First-principles data

When HfSiO4 [F-43m] (-2.4% uniaxial strain along [110]) is calculated with r2SCAN, the lowest zone-centre optic mode frequency (negative when imaginary) is -34.42 1/cm, the ⟨ε∞⟩ is 2.157 and the directionally averaged long-wavelength refractive index is 1.469. When unstrained HfSiO4 (phase not stated) is measured, the electronic permittivity is 3.8.
We ran PET-OMat-S (machine-learned potential) on Fe7Ru3PdNi3 [P4mm] and found that its lowest zone-centre optic mode frequency (negative when imaginary) is 44.95 1/cm.
When intermetallic AuSnBi [#107] is calculated with LDA, the lowest zone-centre optic mode frequency (negative when imaginary) is 35.68 1/cm.
When the indium tin chromium chloride InSnCrCl6 [#143] is calculated with r2SCAN+rVV10, the lowest zone-centre optic mode frequency (negative when imaginary) is 18.27 1/cm.
We ran HSE06+D3(BJ) on C10H4F3NO2S [#14] (at 6 GPa) and found that its lowest zone-centre optic mode frequency (negative when imaginary) is 27.94 1/cm.
We ran PBEsol on intermetallic YRh2GaPb [#129] and found that its lowest zone-centre optic mode frequency (negative when imaginary) is 38.89 1/cm.
We ran PET-MAD-S 1.6 (machine-learned potential) on the lead tin mercury telluride Pb3Sn2HgTe6 [#12] and found that its lowest zone-centre optic mode frequency (negative when imaginary) is 21.35 1/cm.
We ran MACE-MPA-0 (machine-learned potential) on W4CoGaS8 [F-43m] and found that its lowest zone-centre optic mode frequency (negative when imaginary) is 92.35 1/cm.